DFT results

According to rev-vdW-DF2, the reaction CH3F* → CH3* + F* on Ni-terminated δ-Ni2Si(100) (axes b < a < c) (remark: this method missed its lab check) has an activation barrier relative to the adsorbed reactant of 1.11 eV and an apparent activation energy relative to the gas-phase reactant of 0.73 eV. At the rev-vdW-DF2 level, SiCl3I* dissociation to SiCl2I* + Cl* on Si-terminated PtSi(011) (cell axes ordered b < a < c) (remark: this method missed its lab check; further bonds break past the saddle) shows an activation barrier relative to the adsorbed reactant of 0.38 eV and an apparent activation energy relative to the gas-phase reactant of -0.10 eV. According to RPBE//rev-vdW-DF2, the reaction RhCp(CO)2* → Rh(CO)2* + (Cp)* on Rh(111) precovered with 5.1 O per nm² (surface cell area 1.57 nm²) (remark: a lower path may have been missed; DFT didn't follow the whole path) has an activation barrier relative to the adsorbed reactant of 1.62 eV and an apparent activation energy relative to the gas-phase reactant of 0.86 eV. At the RPBE//rev-vdW-DF2 level, the reaction cyclo[CH2CH2CH2CHCH2CH2CHCH]* → cod* + H* on Al/Ir-terminated IrAl(110) (cod: 1,5-cyclooctadiene) (remark: the barrier may be too low, as DFT didn't follow the whole path) shows an activation barrier relative to the adsorbed reactant of 0.77 eV. At the RPBE//rev-vdW-DF2 level, the reaction Al(EtCp)Cl2* → Al(EtCp)Cl* + Cl* on Al-terminated RuAl(100) (remark: the saddle has no imaginary mode on a rigid slab) shows an activation barrier relative to the adsorbed reactant of 0.19 eV and an apparent activation energy relative to the gas-phase reactant of -0.72 eV. At the optB88-vdW//rev-vdW-DF2 level, *TaBr2 → *TaBr + *Br on Al3Ta(110) (Al-terminated) (remark: the same calculation in rev-vdW-DF2 missed its lab check) shows an activation barrier relative to the adsorbed reactant of 0.62 eV. According to r²SCAN+rVV10//rev-vdW-DF2, *CH3C(CH)NCH → *CH2C(CH)NCH + *H on CoSi2(111) (Si-terminated) (remark: the same calculation in rev-vdW-DF2 missed its lab check) has an activation barrier relative to the adsorbed reactant of 0.88 eV. At the r²SCAN+rVV10//rev-vdW-DF2 level, *CH2N → *CH2 + *N over Ru(10-15) (remark: the same calculation in rev-vdW-DF2 missed its lab check) shows an activation barrier relative to the adsorbed reactant of 0.91 eV. According to rev-vdW-DF2, the surface reaction Hf(NH)I_ads → HfNI_ads + H_ads on HfN(100), Hf/N termination (remark: this method missed its lab check; the program warned about an electronic state; the barrier may be too low, as DFT didn't follow the whole path) has an activation barrier relative to the adsorbed reactant of 1.07 eV. According to optB88-vdW//rev-vdW-DF2, the reaction CH3CH2CH2* → CH3CH2CH* + H* on Si-terminated tetragonal MoSi2(112) (remark: the same calculation in rev-vdW-DF2 missed its lab check; the barrier may be too low, as DFT didn't follow the whole path) has an activation barrier relative to the adsorbed reactant of 1.52 eV. According to rev-vdW-DF2, the reaction Mo(CH3)Cl3* → MoCl3* + CH3* on Mo(111) (remark: this method missed its lab check; only an estimate, as no saddle converged; further bonds break past the saddle) has an activation barrier relative to the adsorbed reactant of 0.00 eV. According to rev-vdW-DF2, the elementary step *CHNH2 → *CHNH + *H on the Si/Ti-terminated (131) facet of TiSi2 (C54 structure, a < b < c) (remark: this method missed its lab check) has an activation barrier relative to the adsorbed reactant of 1.03 eV. According to r²SCAN+rVV10//rev-vdW-DF2, the fragmentation of adsorbed AlH(CH3)2F into AlH(CH3)F and CH3 adspecies on Al-terminated Al3Ti(110) (remark: the same calculation in rev-vdW-DF2 missed its lab check) has an activation barrier relative to the adsorbed reactant of 0.11 eV. At the rev-vdW-DF2 level, *CH3CHCH2 → *CH3CHCH + *H on Mo3Si(110) (Si-terminated) (remark: this method missed its lab check) shows an activation barrier relative to the adsorbed reactant of 0.63 eV and an apparent activation energy relative to the gas-phase reactant of -0.12 eV. At the r²SCAN+rVV10//rev-vdW-DF2 level, the reaction CHNH* → HCN* + H* on Al/Co-terminated CoAl(110) (remark: the same calculation in rev-vdW-DF2 missed its lab check; the energy of spin polarization is rev-vdW-DF2's; the slab's lower magnetic state isn't used) shows an activation barrier relative to the adsorbed reactant of 1.32 eV. According to optB88-vdW//rev-vdW-DF2, cyclo[CH2CH2CH2CHCH]_ads → cyclo[CH2CH2CHCHCH]_ads + H_ads at the Ni/Si-terminated NiSi(111) surface (remark: the same calculation in rev-vdW-DF2 missed its lab check) has an activation barrier relative to the adsorbed reactant of 1.20 eV and an apparent activation energy relative to the gas-phase reactant of -0.55 eV. At the rev-vdW-DF2 level, CH2CO* → CH2* + CO* on Si-terminated RhSi(011) (MnP-type, b < a < c) (remark: this method missed its lab check) shows an activation barrier relative to the adsorbed reactant of 0.93 eV and an apparent activation energy relative to the gas-phase reactant of -0.77 eV. At the r²SCAN+rVV10//rev-vdW-DF2 level, the reaction CH* → C* + H* on Al/Sc-terminated Al3Sc(111) precovered with 14.6 N per nm² (surface cell area 1.16 nm²) (remark: the same calculation in rev-vdW-DF2 missed its lab check on clean surfaces' barriers; the surface itself rearranges; the layer rearranges into a lower form than its reference; the layer has a lower arrangement that the search missed; the barrier may be too high, as the path starts above the reactants' lowest state; counts from the reactant's rearranged layer; may include a further rebuilding of the surface) shows an activation barrier relative to the adsorbed reactant of 1.97 eV. According to RPBE//rev-vdW-DF2, the dissociation of adsorbed MoF2 into adsorbed MoF and F on Mo/N-terminated β-Mo2N(001) has an activation barrier relative to the adsorbed reactant of 0.51 eV. According to optB88-vdW//rev-vdW-DF2, the reaction Ni(tmeda)Cl2* → Ni(CH3N(CH3)CH2CHN(CH3)CH3)Cl2* + H* on Al/Ni-terminated NiAl(110) (tmeda: tetramethylethylenediamine) (remark: the same calculation in rev-vdW-DF2 missed its lab check) has an activation barrier relative to the adsorbed reactant of 2.28 eV and an apparent activation energy relative to the gas-phase reactant of 0.51 eV. According to r²SCAN+rVV10//rev-vdW-DF2, the surface reaction AlFI3_ads → AlI3_ads + F_ads on RhAl(110), Al/Rh termination (remark: the same calculation in rev-vdW-DF2 missed its lab check; an adsorbate has partly split; only an estimate, as no saddle converged; further bonds break past the saddle) has an activation barrier relative to the adsorbed reactant of 1.36 eV. According to RPBE//rev-vdW-DF2, the reaction CH3C(CH3)OH* → CH3C(CH2)OH* + H* on Cu(111) has an activation barrier relative to the adsorbed reactant of 0.21 eV. At the rev-vdW-DF2 level, the decomposition AlH(CH3)2Br* → Al(CH3)2Br* + H* over Al-terminated γ-TiAl(110) (remark: this method missed its lab check; a bond is so stretched that an adsorbate may be little more than its pieces; the saddle has no imaginary mode on a rigid slab) shows an activation barrier relative to the adsorbed reactant of 0.00 eV. At the RPBE//rev-vdW-DF2 level, the AlH2(CH3)* fragmentation step giving AlH2* + CH3* on a θ-CuAl2(001) slab terminated by Al shows an activation barrier relative to the adsorbed reactant of 0.70 eV and an apparent activation energy relative to the gas-phase reactant of -0.81 eV. According to r²SCAN+rVV10//rev-vdW-DF2, the reaction TiNF2* → TiF2* + N* on N/Ti-terminated TiN(100) (remark: the same calculation in rev-vdW-DF2 missed its lab check) has an activation barrier relative to the adsorbed reactant of 2.94 eV. At the r²SCAN+rVV10//rev-vdW-DF2 level, the reaction H2* → 2 H* on Ir(111) precovered with 7.8 F per nm² (1.03 nm² cell) (remark: the same calculation in rev-vdW-DF2 missed its lab check on clean surfaces' barriers; an adsorbed state may be short-lived) shows an activation barrier relative to the adsorbed reactant of 0.06 eV. At the optB88-vdW//rev-vdW-DF2 level, scission of chemisorbed SiHCl into adsorbed SiCl and adsorbed H on CsCl-type RuSi(110) with Ru/Si termination (remark: the same calculation in rev-vdW-DF2 missed its lab check) shows an activation barrier relative to the adsorbed reactant of 0.44 eV. At the r²SCAN+rVV10//rev-vdW-DF2 level, the reaction SiHBr3* → SiBr3* + H* on W(110) (remark: the same calculation in rev-vdW-DF2 missed its lab check; it probably has a faster way to split; the saddle is mainly another motion than the bond's breaking) shows an activation barrier relative to the adsorbed reactant of 0.22 eV and an apparent activation energy relative to the gas-phase reactant of -0.83 eV. At the rev-vdW-DF2 level, the dissociation of SiCl2N(C(CH3)(NCH3))(CH3)* into Me-amd* and SiCl2* on Co/Si-terminated CoSi(100) (Me-amd: N,N'-dimethylacetamidinate) (remark: this method missed its lab check) shows an activation barrier relative to the adsorbed reactant of 0.54 eV.